When ZnCaGe in P4/nmm (using the CaZnSn cell parameters) is calculated with DFT-PBEsol, the phonon-limited resistivity at 300 K is 72 μΩ cm. We ran DFT (r2SCAN) on AlGaZnSc in Pmmm and found that its phonon-limited resistivity at 300 K is 8 μΩ cm. When ScYCTe in P6_3mc is calculated with DFT (r2SCAN) (remark: doubtful), the phonon-limited resistivity at 300 K is 93 μΩ cm. When TiN (titanium mononitride) is calculated with DFT-PBEsol, the phonon-limited resistivity at 300 K is 14 μΩ cm. Measurements on TiN (Fm-3m) find a resistivity of 25 μΩ cm (face-centred cubic, 298 K). When Rh2MgB2 in I4/mmm is calculated with DFT (r2SCAN), the phonon-limited resistivity at 300 K is 14 μΩ cm. We ran DFT (r2SCAN) on Pt2LaMg2 in I4/mmm and found that its phonon-limited resistivity at 300 K is 14 μΩ cm. When Nb2B3 in Imm2 (using the W2B3 cell parameters) is calculated with DFT (r2SCAN), the phonon-limited resistivity at 300 K is 24 μΩ cm. When Ta2CB in P-6m2 is calculated with DFT (r2SCAN), the phonon-limited resistivity at 300 K is 16 μΩ cm. When PtLi2Sb in F-43m is calculated with DFT (r2SCAN), the phonon-limited resistivity at 300 K is 17 μΩ cm. We ran DFT (r2SCAN) on Zr2Cu2Ag2InAl in P-4m2 (on the lattice of Zr2Pd2Ag2InAl) and found that its phonon-limited resistivity at 300 K is 27 μΩ cm. When SrAuZn in Imma (on the lattice of SrRhZn) is calculated with DFT-PBEsol, the phonon-limited resistivity at 300 K is 18 μΩ cm. When Ni2PtMo in Pmm2 is calculated with DFT-PBEsol, the phonon-limited resistivity at 300 K is 29 μΩ cm. We ran DFT (r2SCAN) on Nb5WC3N3 in P3m1 and found that its phonon-limited resistivity at 300 K is 32 μΩ cm. When Cu2Al7 in P-31m is calculated with DFT (r2SCAN) (remark: doubtful), the phonon-limited resistivity at 300 K is 5 μΩ cm. When Al2PtMo5 in P-4m2 is calculated with DFT-PBEsol, the phonon-limited resistivity at 300 K is 81 μΩ cm. We ran DFT-PBEsol on HfNb2C3 in Immm and found that its phonon-limited resistivity at 300 K is 19 μΩ cm.